Simulation summary

DFT-HSE06 run on Na2AgTaSe4 in P-42m finished: calculated least direct gap = 3.05 eV
DFT-PBE run on tetragonal Sr4Bi2O in #139 finished: formation energy = -1.49 eV per atom